First-principles data

formula  space group  case  functional  remark  result
amorphous indium gallium zinc oxide with an atomic ratio of In:Ga:Zn = 1:3:6  -  O atom (bonded to 1 Ga and 2 Zn; 3.10 Å from the defect) at interstitial H (charge -1; as a hydroxyl; nearest metals Ga at 2.4 Å, Zn at 2.5 Å, Zn at 2.6 Å, Zn at 2.7 Å and Ga at 2.9 Å)  HSE06 on r2SCAN geometries  such values missed their lab check; a learned potential made the glass; metals trap two of the electrons, and in HSE06 such forms are almost never as stable as charge +1; includes a lasting rearrangement of the glass; the sign means little, as η is near 1  ¹⁷O quadrupolar coupling constant C_Q 4.50 MHz
gas-phase reaction Al2Cl6 → 2 AlCl3  -  -  r2SCAN+rVV10//PBE0-D3(BJ)  not checked against measurements  enthalpy of dissociation at 298 K 133.7 kJ mol⁻¹
cubic Y2O3  Ia-3, #206  B incorporated on the O sublattice, each chemical potential set to the energy per atom of the pure element  HSE06  an unsure finite-size correction; not checked against measurements  E_form at the VBM (q = +5) -8.37 eV
wurtzite Al0.75Sc0.25N with Y on 12.5% of the cation sites  -  stress-free, one quasi-random Al30Sc12Y6N48 cell, single domain  HSE06  not checked against measurements  C11 280 GPa; C12 146 GPa; C13 128 GPa; C33 202 GPa; C44 98 GPa
clean Cu(111) surface  -  tetrakis(dimethylamido)hafnium adsorbed on a full inhibitor layer of thiophene (bound by thiophene → C4H3S* + ½ H2; 4.7 per nm²), less one molecule per cell,, 1.48 nm² supercell  transition-state theory on r2SCAN+rVV10  not checked against measurements; with estimated vibrations  molecular desorption activation energy from the local Arrhenius slope at 250 °C 0.75 eV; log10 of the pre-exponential factor for molecular desorption in s⁻¹ at 250 °C 19.1; log10 of the first-order rate constant for molecular desorption in s⁻¹ at 150 °C 10.1; log10 of the first-order rate constant for molecular desorption in s⁻¹ at 250 °C 11.9; log10 of the first-order rate constant for molecular desorption in s⁻¹ at 350 °C 13.0
the gas-phase dissociative electron attachment e⁻ + TiClBr2 → TiBr2⁻ + Cl  -  -  PBE0-D3(BJ)//ωB97X-D3(BJ)  not checked against measurements; a ground state's spin is unsure  thermodynamic threshold energy at 0 K 2.92 eV
(0001) surface of α-quartz (SiO2) with 9.7 geminal silanol groups per nm²  -  Al atom (bonded to 3 C, and to O of the surface) of intact adsorbed AlEt3, θ = 0.70 nm⁻²  PBEsol ΔSCF on r2SCAN+rVV10 geometries  its lab check passed, but had no case like this; its calibration, in a metal, may not carry over  EB(Al 2p3/2) (adsorbate-free surface E_vac = 0, calibrated to one experimental line) 77.58 eV
P42/nmc tetragonal ZrO2, Sm on 18.8% of cation sites, compensating O vacancies on 4.69% of O sites  -  0 GPa, Zr26Sm6O61 quasirandom supercell, single configuration  r2SCAN  not checked against measurements; the tetragonal cell is distorted, and is tetragonal only on average; the cell is held, and may deform if free; nearer to cubic than to tetragonal  mean electronic dielectric constant 4.88